Compound & Space group & Case & Functional & Remark & Result \\
\hline
NaLuSe2 & R-3m & (11-20) surface, 6.0 Å film & PBEsol & - & electron affinity 3.06 eV \\
chalcopyrite silver indium selenide(110) slab & - & slab thickness = 4.3 Å & SCAN & - & electron affinity 3.93 eV \\
Pt2Pd7 & P-62m & neutral Pt-on-Pd antisite (11-fold site), 27-atom cell & r²SCAN & - & average outward movement of the atoms coordinating the defect site -0.004 angstrom; maximum host-atom displacement Δr_max 0.014 angstrom \\
Cs₂CdGeS₂O₂ & C2, no. 5 & - & PBEsol & - & calculated E_gap 1.92 eV \\
FeNiGa2 & P4/mmm & Zn substituting for Ga, 1 in 16 & r2SCAN+rVV10 & - & density of states within about 0.4 eV of the Fermi energy 0.434 states/eV per atom \\
Zr₃InN & Cmcm, no. 63 & substitutional carbon on the nitrogen site (C_N), 1/6 substitution & r²SCAN & - & density of states within about 0.4 eV of the Fermi energy 0.545 states/eV per atom \\
V4CrCo & P4/mmm & (110) surface, 6.1 Å film & PBEsol & - & surface energy γ 3.00 J/m² \\
Mg₂ZnHgSe₂Te₂ & Amm2, no. 38 & - & PBEsol & - & effective mass of electrons 0.09 m_0 \\
LaYAl₂ & Fm3̄m, no. 225 & substitutional zinc on the aluminum site (Zn_Al), 1/16 substitution & r²SCAN & - & energy of substitution 0.06 eV \\
Ru₅GeSi₄ & P4/mmm, no. 123 & - & PBEsol & - & elastic stiffness constant C33 498.3 GPa; elastic stiffness constant C44 82.83 GPa; Poisson's ratio (Hill) 0.317; aggregate compressional wave velocity V_P 6.789 km/s; polycrystalline transverse sound velocity 3.516 km/s; Debye temperature derived from elastic moduli 503.6 K \\
InI2 & Pnna & (001) surface, 5.5 Å film & PBEsol & - & surface energy γ 0.04 J/m² \\
NiAuSn₆ & C2/m, no. 12 & - & OFR2 & doubtful & density of states within about 0.4 eV of the Fermi energy 0.483 states/eV per atom \\
Zn4S3Te & R3m & neutral S vacancy (site 1 of 3), 32-atom cell & HSE06 & - & calculated ε(lowest unoccupied) − ε(highest occupied) 0.615 eV \\
Ta2Nb & P-3m1 & (10-10) surface, 8.0 Å film & PET-MAD-S 1.6 (machine-learned potential) & - & surface energy γ 2.89 J/m² \\
Ca2Al2O5 & Ima2 & In substituting for Al (4-fold site), 1 in 8 & HSEsol & - & calculated largest energy gap near the Fermi level 4.482 eV; calculated ε(lowest unoccupied) − ε(highest occupied) 4.482 eV \\
In5GaAs2Sb4 & Cm & - & N12 & - & volume per atom 31.5 A^3/atom \\
HfAuAl(101̄0) slab & P6̄2m, no. 189 & slab thickness = 17.5 Å & r²SCAN & - & density of states within about 0.2 eV of the Fermi energy 0.469 states/eV per atom \\
Ir₅Pt(010) slab & Cmmm, no. 65 & slab thickness = 11.6 Å & HSE06 & doubtful: it includes the strain energy of another functional's geometry & surface energy γ 3.63 J/m² \\
Rh4Co5 & I4/mmm & (110) surface, 10.8 Å film & MACE-MPA-0 (machine-learned potential) & - & surface energy γ 2.04 J/m² \\
CdInPSe & R3m, no. 160 & - & MACE-MPA-0 (machine-learned potential) & - & volume per atom 27.9 A^3/atom \\
Zr₃Sn & - & thin (001)-oriented layer, t ≈ 10 Å, outermost Sn atoms replaced with Al & HSE06 & - & calculated E_gap 0.00 eV \\
SrVZnF₆(112̄0) slab & P312, no. 149 & slab thickness = 10.8 Å & HISS & - & electron affinity 2.04 eV \\
V4GeSiN2 & P-6m2 & neutral He interstitial, 32-atom cell, from the pure elements & r2SCAN+SOC & doubtful: it includes the strain energy of another functional's geometry & E_f 4.67 eV \\
InSbO₃ & R3m, no. 160 & - & HSE06 & - & calculated E_gap 4.30 eV \\
Mg₃Y₃Ir₂Zn & P31m, no. 157 & substitutional zirconium on the yttrium site (Zr_Y), 1/9 substitution & r²SCAN & - & density of states within about 0.4 eV of the Fermi energy 0.624 states/eV per atom \\
BSi₂P & I4̄2d, no. 122 & substitutional aluminum on the boron site (Al_B), 1/10 substitution & HSE06 & - & energy of substitution 1.91 eV \\
orthorhombic calcium metagermanate perovskite(001) slab & - & slab thickness = 5.3 Å & vdW-DF & - & ionization potential 4.98 eV \\
La2Pd2Au3 & C2/m & - & LDA & - & density of states within about 0.2 eV of the Fermi energy 0.449 states/eV per atom \\
In₃AlAs₂Sb₂(112̄0) slab & P3m1, no. 156 & slab thickness = 6.6 Å & HISS+SOC & - & calculated E_gap 1.39 eV \\
Zr₃Zn₃N & Fd3̄m, no. 227 & substitutional oxygen on the nitrogen site (O_N), 1/4 substitution & PBEsol & doubtful: the average over energy may be far from the value at the Fermi level itself, and can even change the other way & density of states within about 0.4 eV of the Fermi energy 0.664 states/eV per atom \\
Mg₆InAl & P4/mmm, no. 123 & substitutional manganese on the magnesium site (Mn_Mg) (next to 4 In and 8 Mg), 1/24 substitution & PBEsol & doubtful & total magnetic moment per cell 3.173 Bohr magnetons \\
Ti₃MoN₂ & C2/m, no. 12 & - & PET-MAD-S 1.6 (machine-learned potential) & - & lowest zone-center optical phonon frequency (negative if imaginary) 127.5 cm^-1 \\